When the reaction CH3Cl* → CH3* + Cl* on Ni(111) is calculated with harmonic transition-state theory on r2SCAN+rVV10//rev-vdW-DF2 (remark: the same calculation in rev-vdW-DF2 missed its lab check on barriers), the log10 of the rate constant of the forward reaction in s⁻¹ at 200 °C is 10.8, the log10 of the rate constant of the forward reaction in s⁻¹ at 300 °C is 11.3, the log10 of the rate constant of the forward reaction in s⁻¹ at 400 °C is 11.7, the log₁₀(k_−1/s⁻¹), reverse step, per site with θ = 1 for each reacting adsorbate, T = 300 °C is -4.2 and the log10 of the probability of reaction per surface impingement from the gas at 300 °C is 0.0.
When beta-NbPd3 [Pmmn] (r2SCAN structure, axes c < a < b) is calculated with PBEsol + Boltzmann transport with a constant mean free path (remark: the same calculation in r2SCAN missed its lab check; so anisotropic that a polycrystal's value can lie far from the mean), the 295 K Hall concentration (unsigned, from the mean Hall coefficient) is 5.60 ×10²² cm⁻³ and the μH/λ at 295 K (mean free path λ in nm) is 0.552 cm²/Vs.
When an O atom (bonded to 2 In and 1 Ga; 2.65 Å from the defect) at interstitial H (charge -1; as H on metal; nearest metals In at 1.8 Å, In at 2.7 Å, In at 2.7 Å, In at 3.1 Å and In at 3.1 Å) in a-InGaZnO (In:Ga:Zn = 10:1:1) is calculated with r²SCAN (remark: such values missed their lab check; a learned potential made the glass; usually not the lowest form at this charge), the NQCC C_Q for ¹⁷O is 4.88 MHz and the ηQ is 0.33.
We ran LDA on the perovskite phase of CaTiO3 (epitaxial (001) film, in-plane biaxial strain of 0%, orthorhombic Pnma) (remark: not checked against measurements) and found that its strain-induced energy change ΔE from the zero-stress state is 0.2 meV per formula unit and its average biaxial stress (+ tensile, − compressive) is 0.3 GPa.